Calculated properties

Formula & Symmetry & System & Theory & Remark & Log10 of the vacancies per host atom needed to trap half of the I (100 °C) & Log10 of the vacancies per host atom needed to trap half of the I (400 °C) & Log10 of the vacancies per host atom needed to trap half of the I (800 °C) \\
\hline
TiSi$_{2}$ & Fddd & iodine trapped by the titanium vacancy & r²SCAN+rVV10 on rescaled r²SCAN geometries & not checked against measurements; the small cell strains the interstitial, raising its energy & -34.6 & -19.5 & -12.6 \\
IrO2 & P42/mnm & I trapped at a vacancy of O & r²SCAN+rVV10 on rescaled r²SCAN geometries & not checked against measurements; the small cell strains the interstitial, raising its energy & -64.1 & -35.6 & -22.4 \\